First-principles data

r²SCAN+rVV10 run on RbSrBr2Cl [Cmcm] finished: electron mass (along a) = 0.34 m_e, electron mass (along b) = 0.46 m_e, electron mass (along c) = 0.49 m_e
DFT-r2SCAN run on tetragonal BiAlRuO6 [P42nm, no. 102] finished: electron mass (in the ab plane) = 0.56 m_e, electron mass (along c) = 0.28 m_e
r²SCAN+rVV10 run on BiSe2 [C2/m] finished: electron mass (along b) = 0.24 m_e, electron mass (along a) = 0.26 m_e, electron mass (normal to the ab plane) = 0.54 m_e
r²SCAN+rVV10 run on monoclinic Rb2NaTlBr4 [P2/m, no. 10] finished: electron mass (along b) = 0.47 m_e, electron mass (at 2° from c) = 0.54 m_e, electron mass (at 2° from the normal to the bc plane) = 1.5 m_e
r²SCAN+rVV10 run on orthorhombic RbGdBeS3 [Cmcm, no. 63] finished: electron mass (along a) = 0.54 m_e, electron mass (along b) = 1.1 m_e, electron mass (along c) = 1.4 m_e
r²SCAN+rVV10 run on monoclinic Bi4HgS7 [Cm, no. 8] finished: electron mass (along b) = 0.16 m_e, electron mass (at 4° from a) = 0.25 m_e, electron mass (at 4° from the normal to the ab plane) = 3.2 m_e
r²SCAN+rVV10 run on C5H4BrNO3 [Pna21] finished: electron mass (along c) = 2.3 m_e, electron mass (along a) = 11 m_e
r²SCAN+rVV10 run on Rb4La3CeS8 [R-3m] finished: electron mass (in the ab plane) = 1.4 m_e, electron mass (along c) = 1.2 m_e
DFT-r2SCAN run on RbAg(SO4)2 [P-1] finished: electron mass (at 16° from a) = 8.8 m_e, electron mass (at 18° from c) = 24 m_e
r²SCAN+U run on NaCd2MoF8 [Cmmm] finished: electron mass (along c) = 0.54 m_e, electron mass (along a) = 0.56 m_e, electron mass (along b) = 0.61 m_e
DFT-r2SCAN run on monoclinic La8MgHf4O20 [Pm, no. 6] finished: electron mass (along b) = 1.4 m_e
DFT-r2SCAN run on tetragonal Cu2CdSiSe4 [I-42m, no. 121] finished: electron mass (in the ab plane) = 0.12 m_e, electron mass (along c) = 0.12 m_e
r²SCAN+rVV10 run on triclinic C23H32O6 [P1, no. 1] finished: electron mass (along [110]) = 2.7 m_e, electron mass (at 3° from [1−10]) = 23 m_e
DFT-r2SCAN run on tetragonal PtCrHfO6 [P42nm, no. 102] finished: electron mass (in the ab plane) = 2.8 m_e, electron mass (along c) = 8.5 m_e
DFT-r2SCAN run on triclinic PZT 80/20 (Pb5Zr4TiO15) [P1, no. 1] finished: electron mass (at 5° from [1−10]) = 1.1 m_e, electron mass (at 4° from [110]) = 3.8 m_e
DFT-r2SCAN run on trigonal BaMgRu2O8 [P-3, no. 147] finished: electron mass (in the ab plane) = 9.1 m_e
r²SCAN+rVV10 run on triclinic KIn2TaCl8 [P-1, no. 2] finished: electron mass (at 3° from b) = 1.9 m_e, electron mass (at 19° from [1−11]) = 10 m_e, electron mass (at 23° from the normal to the bc plane) = 13 m_e
DFT-r2SCAN run on Cs2TlTiOF5 [I4mm] finished: electron mass (in the ab plane) = 33 m_e
r²SCAN+U run on Na3MoF6 [P21/c] finished: electron mass (at 11° from c) = 0.57 m_e, electron mass (across that direction) = 0.58 m_e
DFT-r2SCAN run on tetragonal BaMg2Zr2O7 [I4/mmm, no. 139] finished: electron mass (in the ab plane) = 0.40 m_e, electron mass (along c) = 9.6 m_e
DFT-r2SCAN run on tetragonal Ag2AlBO4 [I-4, no. 82] finished: electron mass (in the ab plane) = 0.39 m_e, electron mass (along c) = 0.46 m_e
DFT-r2SCAN run on monoclinic Rb2ZrCl2F4 [C2/m, no. 12] finished: electron mass (at 9° from [10−1]) = 7.2 m_e, electron mass (at 31° from the normal to the ab plane) = 16 m_e, electron mass (along b) = 23 m_e
DFT-r2SCAN run on rhombohedral Na3In3SnO8 [R-3m, no. 166] finished: electron mass (in the ab plane) = 0.30 m_e, electron mass (along c) = 0.42 m_e
r²SCAN+rVV10 run on monoclinic C13H10Cl2N2O [C2/c, no. 15] finished: electron mass (at 20° from the normal to the ab plane) = 1.5 m_e, electron mass (along b) = 2.8 m_e, electron mass (at 2° from [10−1]) = 4.2 m_e
DFT-r2SCAN run on rutile hafnium(IV) oxide [P42/mnm, no. 136] finished: electron mass (in the ab plane) = 1.1 m_e, electron mass (along c) = 0.66 m_e
r²SCAN+U+rVV10 run on trigonal CsErVBr6 [P312, no. 149] finished: electron mass (in the ab plane) = 7.1 m_e, electron mass (along c) = 11 m_e
r²SCAN+U run on Fe3Cm(BO3)4 [R32] finished: electron mass (in the ab plane) = 39 m_e, electron mass (along c) = 42 m_e
DFT-r2SCAN run on monoclinic Li2MgNpSe4 [P2/m, no. 10] finished: electron mass (along b) = 4.0 m_e, electron mass (at 14° from [10−1]) = 36 m_e
r²SCAN+rVV10 run on monoclinic C21H12OS2 [P2/c, no. 13] finished: electron mass (along b) = 0.89 m_e, electron mass (along c) = 2.0 m_e
r²SCAN+rVV10 run on Lu2S2BrCl [Pmm2] finished: electron mass (along a) = 0.41 m_e, electron mass (along c) = 0.88 m_e, electron mass (along b) = 1.4 m_e
r²SCAN+rVV10 run on triclinic C11H15N5O2 [P-1, no. 2] finished: electron mass (at 18° from a) = 10 m_e, electron mass (at 17° from the normal to the ab plane) = 30 m_e
r²SCAN+rVV10 run on monoclinic K6SBr2Cl2 [C2/m, no. 12] finished: electron mass (at 9° from the normal to the bc plane) = 0.56 m_e, electron mass (across that direction) = 0.59 m_e